First-principles data

compound  space group  case  functional  remark  result
InN:C (P6₃mc) with [C] = 4.5×10²⁰ cm⁻³ (1.39% of In sites)  -  neutral dopant superlattice, lattice fixed at the undoped r2SCAN value, Cs site, without SOC  LAK on r²SCAN geometries  not checked against measurements  energy shift of the top of the valence band on doping, with the cores of the host atoms lined up -0.026 eV; VBM spectral weight 84 %; carbon character of the valence band edge 0.0 %; host-core-aligned shift of the conduction band minimum (CBM) with doping -0.077 eV; remaining spectral weight at the bottom of the conduction band 73 %; C character at the bottom of the conduction band 0.4 %
gaseous LaCp2H  -  name: bis(cyclopentadienyl)hydridolanthanum  binary-encounter-Bethe (BEB) theory on Hartree-Fock orbitals with an ωB97M-V threshold  not checked against measurements  electron-impact TICS at 70 eV 27.7 Å²; electron-impact TICS at 100 eV 26.7 Å²; electron-impact TICS at 200 eV 20.8 Å²; electron-impact TICS at 500 eV 12.1 Å²; electron-impact TICS at 1000 eV 7.27 Å²
dissociation of adsorbed SiFN(CH₃)₂ into adsorbed N(CH₃)₂ and SiF on the Si-terminated Mo₅Si₃(110) surface  -  -  rev-vdW-DF2  not checked against measurements  ΔE_rxn (species adsorbed separately) -0.21 eV
zinc-blende GaP  F-43m  N on P's site next to S on P's site, charge +1, Cs symmetry, local vibrational mode: the 2nd highest of 3  HSE06 at r²SCAN's lattice  -  ω_harm (64-site cell, 1 k-point) 484 cm^-1
defect complex of N_O and H near the interface of amorphous Al₂O₃ on amorphous In₃GaZn₂O₈  -  at a depth of 2.4 Å in amorphous In₃GaZn₂O₈ from interface 1  hybrid DFT (HSE06)  one site in one model; the passivant doesn't stay bonded at the defect; its depth differs with its charge  total spin moment in charge state +4 2 Bohr magnetons; Hirshfeld spin population of the most spin-polarized atom, N, charge state +4 1.05 Bohr magnetons
amorphous gallium zinc oxide with an atomic Ga:Zn ratio of 5:1  -  Ga atom (bonded to 5 O at 1.85 to 2.20 Å), defect-free, melt-quenched sample 4  LAK on r²SCAN geometries  such values missed their lab check; a learned potential made the glass  ⁷¹Ga NMR quadrupolar coupling parameter C_Q 19.6 MHz
hydroxylated monoclinic HfO2(-111), with 2.3 terminal OH and 2.3 bridging OH per nm²  -  band of the Hf-O stretch of OH bonded to Hf and Ru (one mode per cell) at the reacting site after the step O-H* + Ru(EtCp)(dmpd) → O-Ru(EtCp)* + Hdmpd (dmpd = 2,4-dimethylpentadienyl), 1.3 nm² cell  r²SCAN+rVV10  the product may have lower forms  average length of the stretching bonds 2.078 Å; Cartesian spring constant between the bonded atoms along the internuclear axis 10.3 eV/Å²; share of the assigned vibration in the band 44 %
AlN in the NaCl (B1) structure containing 12.5% lithium and 25% silicon on the metal sites  -  0 GPa, Al₃₀Si₁₂Li₆N₄₈ quasirandom supercell, single configuration  HSE06 on r²SCAN+rVV10 geometries  the same calculation in r2SCAN+rVV10 missed its lab check  energy above the wurtzite phase 331.2 meV per formula unit
β-Si₃N₄(0001) covered with NH₂ (6.0 nm⁻²) and NH (6.0 nm⁻²)  -  band of the Si-N stretch of NH2 bonded to Si (mixed with the Si-N stretch of NH2 bonded to Hf and Si; 2 modes per cell) at the reacting site before the step N-HfCl2(NH2)* + NH3 → N-HfCl(NH2)2* + HCl (earlier: HfCl4 binds at N-H and loses Cl as HCl, then NH3 replaces the grafted group's Cl with NH2, releasing HCl), cell area 1.5 nm²  r²SCAN+rVV10  less sure, as it couples to atoms that were held  share of the assigned vibration in the band 42 %
Co  P6₃/mmc  fluorine interstitial, FM state, most stable position, F 6-fold coordinated to Co  RPBE  -  Bader charge on F -0.78 e; F Bader volume 7.6 Å3; atomic magnetic moment of fluorine 0.10 Bohr magnetons; net magnetic moment change vs. the perfect lattice 0.5 Bohr magnetons
unsupported (101) nanosheet comprising 6 cationic layers of t-ZrO₂ (P42/nmc)  -  planes indexed in a 3.6 Å × 3.6 Å × 5.2 Å cell, no surface passivation, 1 substitutional Mg (Zr site, top cation layer) and 1 vacant O site per 45 Å² cell  r²SCAN+rVV10  not checked against measurements; the k-mesh can miss a band edge  ionization potential (IP) at the face nearest the dopants 6.50 eV; VBM depth below the far-side vacuum level 6.72 eV; electron affinity χ on the dopant side 2.67 eV; χ (surface far from the dopants) 2.89 eV; calculated bandgap (counting any surface states) 3.83 eV
HfN  Fm-3m  isolated 0.39 nm thick (111) slab, 3-layer slab, Hf-terminated on both sides  DFT (r2SCAN)  magnetic here, unlike the bulk, perhaps spuriously  DOS at EF 0.422 states/(eV atom)
amorphous indium gallium oxide with an atomic In:Ga ratio of 2:1  -  O atom (bonded to 2 In and 2 Ga; 3.77 Å from the defect) at an O vacancy holding one H (charge +1; as H on metal; the missing O was bonded to 1 In and 2 Ga; nearest metals Ga at 1.8 Å, Ga at 2.0 Å, In at 2.6 Å, In at 3.3 Å and In at 3.3 Å)  LAK on r²SCAN geometries  such values missed their lab check; a learned potential made the glass  ¹⁷O quadrupole coupling constant (C_Q) -2.65 MHz
O vacancy decorated with 2 H atoms in the interfacial region of orthorhombic Hf₀.₅Zr₀.₅O₂(100) on amorphous SiO₂  -  at a depth of 5.7 Å in amorphous SiO₂ from interface 1  TASK  one site in one model; one charge is only metastable; includes a wider rearrangement of the stack; the same calculation in HSE06 missed its lab check  defect charge transition energy (+2/+1) above the valence band edge of orthorhombic Hf₀.₅Zr₀.₅O₂ 5.45 eV
beta-Ga2O3  C2/m  Ca on Ga's site next to Zr on Ga's site, in its lowest form at each charge  hybrid DFT (HSE06)  the supercell may bias an open shell's anisotropy; not checked against measurements  strain derivative of the defect formation energy, dE_f/dε, for biaxial tension in the (001) plane, q = +1, EF at the VBM -356 meV/%; strain derivative of the defect formation energy under uniaxial tension along [100], charge state +1, Fermi level at the VBM -77 meV/%
Nb₂N  P-31m  Ga in solid solution, Δμi ≤ 0 and vacancy E_f ≥ 0 as the only bounds on the rich limits, no limits from other compounds  DFT (r2SCAN)  this method missed its lab check  equilibrium activation energy for diffusion by the Nb vacancy mechanism, relative to its most stable site (Nb-rich limit) 5.66 eV; equilibrium activation energy for diffusion by the Nb vacancy mechanism, relative to its most stable site (N-rich limit) 4.08 eV